Calculated properties

Calculations on Na2CrSe3 (No. 12) with r2SCAN meta-GGA yield a DOS at the Fermi level of 0.32 per eV per atom.
With r2SCAN meta-GGA, we obtain for Y2Ni2Zn3 (No. 12) a reflectivity (450 nm) of 53 %, a reflectivity (550 nm) of 53 %, a reflectivity (633 nm) of 56 % and a reflectivity (650 nm) of 57 %.
Calculations on KCuHF6 (No. 1) with HSE06 hybrid DFT yield a theoretical bandgap of 2.77 eV.
With r2SCAN meta-GGA, we obtain for Y2Rh3Ga5 (Ibam) a mean Bader effective charge Q_B of Y of 1.74 e, a mean Bader effective charge Q_B of Rh of -1.11 e and a mean Bader effective charge Q_B of Ga of -0.03 e.
Calculations on ScNi2Ir (No. 123) with r2SCAN meta-GGA yield an interband ε_2 averaged over 800–2500 nm of 37.
Calculations on SrLaTeSe (No. 160) with r2SCAN+rVV10 yield a tellurium 5p band centre (filled states only, Fermi level at zero) of -3.71 eV, a number of electrons in occupied 4p states per Se atom of 4.9 and a selenium 4p band centre (filled states only, Fermi level at zero) of -4.30 eV.
Calculations on Ba3Cu2Zn2As4 (No. 164) with r2SCAN+rVV10 yield a bulk elastic modulus of 60 GPa.
With r2SCAN meta-GGA, we obtain for La6PtGa2 (No. 189) a mean Bader effective charge Q_B of La of 0.98 e, a mean Bader effective charge Q_B of Pt of -2.31 e and a mean Bader effective charge Q_B of Ga of -1.79 e.